- Be2YNbSi2 in P-3m1: PBE lowest Γ-point phonon frequency excluding acoustic modes (imaginary reported as negative) 165.2 cm-1
- SnBa₂ in Pnma: PBE volume per atom 44.8 Å3/atom
- Sn₄MgGeO₆ in Pmm2: LDA (remark: doubtful: it includes the strain energy of another functional's geometry) excess enthalpy over a mechanical mixture of Pmm2 MgSn₅O₆ and Pmm2 MgGe₅O₆ 4.208 meV per atom
- Al₂Ba in Fd-3m, neutral missing Al atom, supercell of 24 atoms, under aluminum-rich conditions: r2SCAN formation energy 0.94 eV